Simulation summary

Task: estimate the r2SCAN result for orthorhombic Cu$_{2}$ZnGa [Pmmn].
Answer: copper electric field gradient (V$_{zz}$) 0.52 ×10²¹ V/m², (V$_{xx}$ − V$_{yy}$)/V$_{zz}$ at the Cu site 0.79, modulus of the copper nuclear quadrupole coupling e²Qq/h 2.76 MHz, highest-frequency Cu NQR line 1.52 MHz, zinc electric field gradient (V$_{zz}$) -0.31 ×10²¹ V/m² and (V$_{xx}$ − V$_{yy}$)/V$_{zz}$ at the Zn site 0.94